Calculated properties

- Co-Cu compound Co5Cu2 (C2/m): vdW-DF-C09 (remark: doubtful: it includes the strain energy of another functional's geometry) formation energy 0.09 eV per atom